First-principles data

vdW-DF2 run on AsH3 adsorbed on bare Mo(110), coverage 0.89 per nm², reacted: split into As (on Mo) and 3 × H (on Mo), 3 As-H bonds opened (remark: the same calculation in r2SCAN+rVV10 missed its lab check; other products may be lower) finished: reaction energy for chemisorption from the gas, with reaction at the surface (negative = exothermic) = -3.94 eV